Formula; Space group; Case; Method; Remark; Largest host-atom relaxation distance [angstrom]
α-gallium; -; neutral interstitial gallium (Ga_i), 32 atoms per supercell; PBE; -; 0.329
Si2GeO6; C2; neutral O interstitial, 36-atom cell; PBE; -; 0.832
orthorhombic NbPS; No. 71; neutral lithium interstitial (Li_i), 30 atoms per supercell; r2SCAN; -; 0.210
trigonal molybdenum sulfide selenide; No. 164; neutral interstitial sulfur (S_i), +3.6% biaxial strain in the (0001) plane of the ordered structure, 24-atom supercell; rev-vdW-DF2; doubtful: the cells may differ in a second way, such as a distortion that only some of them made, so their differences needn't come from the stated change; 1.012
SnGeSi14; P-42m; neutral Sn interstitial, 32-atom cell; PBEsol; -; 2.299
trigonal selenium; No. 154; neutral interstitial selenium (Se_i), 27 atoms per supercell; PBEsol; -; 1.148
monoclinic ZrSi2N4; No. 6; neutral nitrogen vacancy (VN) (site 8 of 8), 28 atoms per supercell; PBE; -; 0.236
rhombohedral HfTa3C4; No. 166; neutral hydrogen interstitial (H_i), biaxial ε∥ = +3% on (111), 32 atoms/cell; PBE; -; 0.185
rhombohedral La2ScAlO6; No. 148; neutral oxygen vacancy (VO), 30 atoms per supercell; PBE; -; 0.215
HfZrO4; I41/a; neutral Li interstitial, 24-atom cell; PBEsol; -; 0.301
orthorhombic LaAu2; No. 74; neutral hydrogen interstitial (H_i), 24 atoms per supercell; PBE; -; 0.075
FeSi-type ruthenium monosilicide; -; neutral fluorine interstitial (F_i), 32 atoms per supercell; PBEsol; -; 0.705
trigonal MoSi4C5; No. 156; neutral interstitial silicon (Si_i), 40 atoms per supercell; PBEsol; -; 0.381
hexagonal LaPd2Zn; No. 194; neutral carbon interstitial (C_i), 32 atoms per supercell; PBEsol; -; 0.371
In5P4Sb; Cm; neutral In interstitial, 30-atom cell; PBE; -; 0.290
monoclinic GaAlN2; No. 8; neutral interstitial gallium (Ga_i), 48 atoms per supercell; PBE; -; 0.883
orthorhombic Sn2S3Se; No. 46; neutral hydrogen interstitial (H_i), 24 atoms per supercell; PBE; -; 0.246
tetragonal aluminum arsenide; No. 119; neutral interstitial aluminum (Al_i), biaxial ε∥ = -1% on (001), 32 atoms/cell; PBEsol; -; 0.203
stishovite (silica); -; neutral lithium interstitial (Li_i), biaxial ε∥ = +1.5% on (001), 24 atoms/cell; PBEsol; -; 0.164
2H-silicon carbide; -; neutral lithium interstitial (Li_i), 36 atoms per supercell; PBEsol; -; 0.105
monoclinic Pb2SnSe3; No. 10; neutral hydrogen interstitial (H_i), 24 atoms per supercell; PBEsol; -; 0.322
rhombohedral In2NP; No. 160; neutral hydrogen interstitial (H_i), 28 atoms per supercell; PBE; -; 0.716
HfSn2Se6; C2/m; neutral Se interstitial, 27-atom cell; PBE+D3(BJ); -; 1.442
hexagonal Cu2InGaO4; No. 187; neutral interstitial oxygen (O_i), 48 atoms per supercell; PBE; -; 0.192